{"compound": "CeAgGe", "space_group": "P6₃mc", "system": "(112̄0) facet, 6.7 Å thick", "method": "PBEsol+SOC", "magnetization M [μB/atom]": 0.3}
{"compound": "Mg₂Cr₂O₇", "system": "(110) thin film, ~15 Å thick, indexed on the ordered crystal's axes, outermost O replaced by S", "method": "r2SCAN meta-GGA", "magnetization M [μB/atom]": 0.2}